Simulation summary

MACE-MPA-0 (machine-learned potential) predicts that Be4S3O (space group No. 38) (remark: doubtful: the cell and its end members may not have kept one structure) has an enthalpy of mixing ΔH_mix from the P42/mnm end members BeO and BeS of 181.6 meV/atom.